First-principles data

HSE12 run on CaLaTeSe (space group P4/mmm), 3 + 3 superlattice finished: average DOS within approximately ±0.4 eV of the Fermi level = 0.278 states/eV per atom
hybrid DFT (HSE06) run on Mn2CoNiSi2 (space group P2_1/c), 2 + 2 superlattice finished: magnetic moment per atom = 1.23 Bohr magnetons per atom
SevenNet-l3i5 (machine-learned potential) run on TiCo2AsP (space group P3m1), 1 + 1 superlattice finished: bulk modulus B = 157 GPa
DFT-PBEsol run on zinc-blende cadmium selenide (space group F-43m) finished: bulk modulus B = 52 GPa [measured: CdSe (P63mc): bulk modulus 53 GPa]
rMS-RPBEl run on HfTiWAl2Ga (space group Cm), 1 + 1 superlattice finished: average DOS within approximately ±0.4 eV of the Fermi level = 0.633 states/eV per atom
DFT-PBEsol run on ordered Al0.5Ga0.5N (space group P3m1), 3 + 3 superlattice finished: electron effective mass m* = 0.25 m0
SevenNet-0+D3(BJ) (machine-learned potential) run on WMoP2Br2 (space group P3m1) (remark: doubtful: it relaxed to a cell whose proportions differ from the given one's by over 8%) finished: polycrystalline shear modulus in the Voigt-Reuss-Hill approximation = 17.62 GPa, polycrystalline Young's modulus (Hill) = 48.19 GPa, elastic stiffness c11 = 152.8 GPa, elastic stiffness c12 = 90.91 GPa, elastic stiffness c13 = 23.48 GPa, elastic stiffness c33 = 59.59 GPa
Stillinger-Weber (force field) run on ordered CdSe0.25Te0.75 (space group P3m1) finished: volume per atom = 32.3 Å3/atom
DFT (r2SCAN) run on Sn2Ge2SPoTe2 (space group Cmm2), 2 + 2 superlattice finished: average Sn nearest-neighbor distance = 2.796 angstrom
r²SCAN+D3(BJ) run on In2AlGaSe6 (space group R3m), 2 + 2 superlattice finished: density = 5.232 g/cc, nearest-neighbor distance averaged over all atoms = 2.488 angstrom, unit-cell edge length a = 3.919 angstrom, unit cell dimension c = 114.6 angstrom, mean interatomic distance between gallium and its 4 nearest neighbouring atoms = 2.452 angstrom, mean interatomic distance between aluminum and its 4 nearest neighbouring atoms = 2.432 angstrom
r²SCAN+D4 run on indium(I) oxide (In2O), sheet, two layers, parallel, In over a deeper In finished: electron work function = 4.27 eV
SG4 run on Pd4Ag2AlGa (space group Pmmm), 1 + 1 superlattice (remark: doubtful: it includes the strain energy of another functional's geometry) finished: ΔEf = -0.53 eV atom⁻¹